Simulation summary

HNEt2 adsorbed on Si0.5Ge0.5(100)-(2×1), with one H on each dimer atom, adsorbed as the whole molecule, 0.82 per square nanometre by HSE06-D3//r2SCAN+rVV10 (remark: not checked against measurements; one random arrangement of the alloy) => adsorption energy (negative if bound) -0.45 eV
Ru(Me-amd)2(CO)2 adsorbed on Ru(10-11), Me-amd: N,N'-dimethylacetamidinate by RPBE//rev-vdW-DF2 (remark: the same calculation in rev-vdW-DF2 missed its lab check; some starts fell apart, so it may be short-lived) => adsorption energy (negative if bound) -1.30 eV, formation energy (against Ru(s), CH4(g), NH3(g), H2O(g) and H2(g)) 13.95 eV